Computed values

Q: What does B2GP-PLYP-D3(BJ)//ωB97X-D3(BJ) give for the gas-phase DEA pathway of C2H5Cl with CH2Cl⁻ as the ionic fragment and CH3 as the neutral fragment (parent molecule: chloroethane) (remark: not checked against measurements)?
A: The 0 K thermochemical threshold energy is 3.13 eV.

Task: estimate the B2GP-PLYP-D3(BJ)//ωB97X-D3(BJ) result for the gas-phase dissociative ionization e⁻ + Mo(NtBu)2(NMe2) → Mo(NtBu)2⁺ + NMe2 + 2 e⁻ (remark: not checked against measurements; spin-contaminated).
Answer: 0 K thermochemical threshold energy 10.29 eV

Task: estimate the CCSD(T)//ωB97X-D3(BJ) result for the gas-phase dipolar dissociation e⁻ + Ca(OH) → Ca⁺ + OH⁻ + e⁻ (remark: not checked against measurements).
Answer: 0 K thermochemical threshold energy 8.39 eV

Task: estimate the r2SCAN-D4//ωB97X-D3(BJ) result for the gas-phase dissociative electron attachment e⁻ + OsOCl3 → OsOCl2 + Cl⁻ (remark: not checked against measurements).
Answer: 0 K thermochemical threshold energy -0.69 eV

Task: estimate the ωB97M-V//ωB97X-D3(BJ) result for dissociative electron attachment to gas-phase RhOBr yielding RhBr⁻ + O (remark: not checked against measurements; unsure, as CCSD(T) disagrees).
Answer: 0 K thermochemical threshold energy 1.89 eV

Q: What does CCSD(T)//ωB97X-D3(BJ) give for the gas-phase dissociative electron attachment e⁻ + BH(NMe2) → BH + NMe2⁻ (remark: not checked against measurements)?
A: The 0 K thermochemical threshold energy is 4.03 eV.

Q: What does B2GP-PLYP-D3(BJ)//ωB97X-D3(BJ) give for the gas-phase dissociative electron attachment e⁻ + Ta(NtBu)(NEtMe) → Ta(NEtMe) + NtBu⁻ (remark: not checked against measurements; spin-contaminated)?
A: The 0 K thermochemical threshold energy is 6.07 eV.

Task: estimate the r2SCAN-D4//ωB97X-D3(BJ) result for the gas-phase dissociative ionization e⁻ + Me2C=CH2 → CH3C(CH)CH3⁺ (rearranged) + H + 2 e⁻ (parent molecule: isobutene).
Answer: 0 K thermochemical threshold energy 11.65 eV

Task: estimate the ωB97M-V//ωB97X-D3(BJ) result for the polar dissociation of an isolated GaBr2I molecule to GaBrI⁺ and Br⁻ by electron impact (remark: not checked against measurements).
Answer: 0 K thermochemical threshold energy 7.73 eV

Q: What does B2GP-PLYP-D3(BJ)//ωB97X-D3(BJ) give for dissociative electron attachment to gas-phase Ti(GeH3)Cl3 yielding Ti(GeH3)Cl2⁻ + Cl (remark: not checked against measurements)?
A: The 0 K thermochemical threshold energy is 2.20 eV.

Task: estimate the CCSD(T)//ωB97X-D3(BJ) result for the gas-phase ion-pair formation e⁻ + LaHEt2 → LaEt2⁺ + H⁻ + e⁻ (remark: not checked against measurements).
Answer: 0 K thermochemical threshold energy 6.91 eV

Q: What does r2SCAN-D4//ωB97X-D3(BJ) give for the gas-phase dissociative ionization e⁻ + Ru(EtCp)Me(CO)2 → RuMe(CO)2⁺ + EtCp + 2 e⁻ (remark: not checked against measurements)?
A: The 0 K thermochemical threshold energy is 11.25 eV.

Q: What does CCSD(T)//ωB97X-D3(BJ) give for dissociative electron attachment to gas-phase IF3 yielding F⁻ and IF2 (remark: not checked against measurements)?
A: The 0 K thermochemical threshold energy is -0.25 eV.

Q: What does B2GP-PLYP-D3(BJ)//ωB97X-D3(BJ) give for dissociative electron attachment to gas-phase AlH2F yielding AlHF⁻ + H (remark: not checked against measurements)?
A: The 0 K thermochemical threshold energy is 2.31 eV.

Q: What does CCSD(T)//ωB97X-D3(BJ) give for dissociative electron attachment to gas-phase CF3CH2I yielding CF3CH2⁻ + I (parent molecule: 1,1,1-trifluoro-2-iodoethane) (remark: not checked against measurements)?
A: The 0 K thermochemical threshold energy is 0.87 eV.

Q: What does CCSD(T)//ωB97X-D3(BJ) give for dissociative electron attachment to gas-phase MoBr5 yielding Br⁻ and MoBr4 (remark: not checked against measurements; some of this molecule's thresholds have a large triples correction)?
A: The 0 K thermochemical threshold energy is -2.00 eV.

Q: What does CCSD(T)//ωB97X-D3(BJ) give for the electron-induced loss of a singly charged fluorine cation from gas-phase HfF4(NH3) leaving neutral HfF3(NH3) and 2 free electrons (remark: not checked against measurements)?
A: The 0 K thermochemical threshold energy is 24.42 eV.

Q: What does CCSD(T)//ωB97X-D3(BJ) give for the gas-phase dissociative electron attachment e⁻ + WHCl2 → WCl2⁻ + H (remark: not checked against measurements; a ground state's spin is unsure)?
A: The 0 K thermochemical threshold energy is 0.88 eV.

Task: estimate the CCSD(T)//ωB97X-D3(BJ) result for the gas-phase dissociative electron attachment e⁻ + RuS → Ru + S⁻ (remark: not checked against measurements; an atom's spin-orbit lowering may be too small).
Answer: 0 K thermochemical threshold energy 1.96 eV

Task: estimate the PBE0-D3(BJ)//ωB97X-D3(BJ) result for the gas-phase dissociative ionization e⁻ + P(NMe2) → P + NMe2⁺ + 2 e⁻ (remark: not checked against measurements; a ground state's spin is unsure; the ion is taken intact, though it has a lower isomer).
Answer: 0 K thermochemical threshold energy 11.49 eV

Q: What does PBE0-D3(BJ)//ωB97X-D3(BJ) give for the gas-phase ion-pair formation e⁻ + WO2Et2 → W(O)Et2⁺ (rearranged) + O⁻ + e⁻ (remark: not checked against measurements)?
A: The 0 K thermochemical threshold energy is 12.52 eV.

Task: estimate the PBE0-D3(BJ)//ωB97X-D3(BJ) result for the gas-phase dissociative ionization e⁻ + Te(tBu) → Te + tBu⁺ + 2 e⁻ (remark: not checked against measurements).
Answer: 0 K thermochemical threshold energy 8.69 eV

Q: What does ωB97M-V//ωB97X-D3(BJ) give for the gas-phase dissociative electron attachment e⁻ + SbHBr → SbBr⁻ + H (remark: not checked against measurements)?
A: The 0 K thermochemical threshold energy is 0.89 eV.

Q: What does r2SCAN-D4//ωB97X-D3(BJ) give for dissociative electron attachment to gas-phase PH2(SiH3) yielding H⁻ and PH(SiH3) (remark: not checked against measurements)?
A: The 0 K thermochemical threshold energy is 2.65 eV.

Q: What does CCSD(T)//ωB97X-D3(BJ) give for the gas-phase ion-pair formation e⁻ + HfCl(NMe2) → Hf(NMe2)⁺ + Cl⁻ + e⁻ (remark: not checked against measurements; the spin-orbit correction may lower a closed shell slightly too much; spin-contaminated)?
A: The 0 K thermochemical threshold energy is 7.68 eV.

Q: What does PBE0-D3(BJ)//ωB97X-D3(BJ) give for the gas-phase dissociative ionization e⁻ + TaEtCl3 → TaEtCl2 + Cl⁺ + 2 e⁻ (remark: not checked against measurements; a ground state's spin is unsure)?
A: The 0 K thermochemical threshold energy is 17.63 eV.

Q: What does PBE0-D3(BJ)//ωB97X-D3(BJ) give for the gas-phase dissociative ionization e⁻ + BH3(SMe2) → BH3 + Me2S⁺ + 2 e⁻ (remark: not checked against measurements)?
A: The 0 K thermochemical threshold energy is 9.68 eV.

Task: estimate the r2SCAN-D4//ωB97X-D3(BJ) result for the gas-phase dissociative ionization e⁻ + MoCp2(OMe)2 → MoCp2(OMe)⁺ + OCH3 + 2 e⁻ (remark: not checked against measurements).
Answer: 0 K thermochemical threshold energy 7.86 eV

Task: estimate the B2GP-PLYP-D3(BJ)//ωB97X-D3(BJ) result for the gas-phase dissociative ionization e⁻ + Sb(vinyl)2 → Sb(vinyl) + C2H3⁺ + 2 e⁻ (remark: not checked against measurements).
Answer: 0 K thermochemical threshold energy 11.27 eV

Q: What does B2GP-PLYP-D3(BJ)//ωB97X-D3(BJ) give for the polar dissociation of an isolated TiHF molecule to TiH⁺ and F⁻ by electron impact (remark: not checked against measurements)?
A: The 0 K thermochemical threshold energy is 9.53 eV.

Task: estimate the B2GP-PLYP-D3(BJ)//ωB97X-D3(BJ) result for electron-impact ion-pair formation from gas-phase Co(OH)2 yielding Co(OH)⁺ and OH⁻ (remark: not checked against measurements).
Answer: 0 K thermochemical threshold energy 10.58 eV

Task: estimate the CCSD(T)//ωB97X-D3(BJ) result for the gas-phase dissociative ionization e⁻ + Ir(NMe2) → Ir + NMe2⁺ + 2 e⁻ (remark: not checked against measurements; a ground state's spin is unsure; the ion is taken intact, though it has a lower isomer).
Answer: 0 K thermochemical threshold energy 11.83 eV